Calculated properties

Zn2STe (space group P3m1), +3% uniaxial strain along [11-20]
functional: LDA
remark: doubtful: the gap is so narrow that the bands may be crossed or inverted
theoretical bandgap: 0.10 eV
measured: unstrained ZnS0.5Te0.5 (alloy): band gap 2.36 eV

Si2Ge3C (space group Imm2)
functional: HSE06
remark: doubtful
theoretical bandgap: 0.26 eV

trigonal GaB2NAs2 (space group P3m1, trigonal)
functional: HSE06
theoretical bandgap: 0.83 eV

rhombohedral HgAlPSe (space group R3m, rhombohedral)
functional: M05
theoretical bandgap: 2.61 eV

rhombohedral Sn4SSeTe2 (space group R3m, rhombohedral), (11-20) plane strained biaxially by +3.6%
functional: HSE06
remark: doubtful: the cells may differ in a second way, such as a distortion that only some of them made, so their differences needn't come from the stated change
theoretical bandgap: 0.29 eV

tetragonal MgSc3Cu2 (space group P4/mmm, tetragonal), using the MgSc3Ru2 cell parameters
functional: HISS+SOC
theoretical bandgap: 0.00 eV

triclinic Al2SnSi3O11 (space group P1, triclinic)
functional: HSE06+D3(BJ)
theoretical bandgap: 4.37 eV

monoclinic ScGa2AlSb4 (space group C2/m, monoclinic)
functional: vdW-DF-C09
theoretical bandgap: 0.00 eV

rhombohedral CdAlSbSe (space group R3m, rhombohedral), (0001) plane strained biaxially by -2.4%
functional: PBEsol0
theoretical bandgap: 1.65 eV

rhombohedral Sn2Ge3SeTe4 (space group R3m, rhombohedral), (11-20) plane strained biaxially by -1.6%
functional: optB88-vdW
theoretical bandgap: 0.29 eV

tetragonal Al2PAs (space group P-4m2, tetragonal), uniaxial [001] strain of -2.4%
functional: GLLB-SC
theoretical bandgap: 2.24 eV

Sc3Ir2Sn (space group P4/mmm)
functional: HSE06
theoretical bandgap: 0.00 eV